DFT results

formula  space group  method  theoretical minimum direct band gap [eV]
Cs2LiRhF6  #225  HSE06  4.34